First-principles data

CuPtOs3 (space group No. 164) was studied in r2SCAN meta-GGA, where its magnetic moment equals 0.00 μ_B/atom.